Task: estimate the transition-state theory on PBEsol result for a single Ru adatom on Cu(100) with Co in a quarter of its top layer (remark: not checked against measurements; a lower route may have been missed; the added element's arrangement is assumed).
Answer: hopping rate per path in the easiest direction at 25 °C 2e-14 s⁻¹, hopping rate per path in the easiest direction at 100 °C 4e-09 s⁻¹, hopping rate per path in the easiest direction at 250 °C 0.0043 s⁻¹ and hopping rate per path in the easiest direction at 400 °C 9.4 s⁻¹

Q: What does transition-state theory on r2SCAN+rVV10 give for a single Mo adatom on Ru(0001) covered by one pseudomorphic Pt layer (remark: not checked against measurements; the added element's arrangement is assumed)?
A: The hopping rate per path in the easiest direction at 25 °C is 1.4e+10 s⁻¹ and the hopping rate per path in the easiest direction at 100 °C is 3.8e+10 s⁻¹.